HSE06+D3(BJ) gives Pt2 Se3 (C2/m) a DOS near EF (about ±0.4 eV) of 0.189 states/eV per atom.